## Cu2HgSiS4 (Pmn21), Hg on Cu's site, in the growth that favours it most
r2SCAN with HSE06 band edges results
remark: further charges may be stable
formation energy with Fermi level at valence band top (charge +1): -0.19 eV
formation energy with Fermi level at valence band top (charge -1): 2.99 eV

## InAl7N8 (Cm), N vacancy, site 4b at 0.03 0.27 0.19, in equilibrium with the phases into which the crystal would decompose
r2SCAN with HSE06 band edges results
remark: further charges may be stable
formation energy with Fermi level at valence band top (charge +3): -0.12 eV
formation energy with Fermi level at valence band top (charge +2): 0.07 eV
formation energy with Fermi level at valence band top (charge +1): 0.59 eV
formation energy with Fermi level at valence band top (charge 0): 4.38 eV
formation energy with Fermi level at valence band top (charge -1): 8.84 eV
formation energy with Fermi level at valence band top (charge -2): 13.69 eV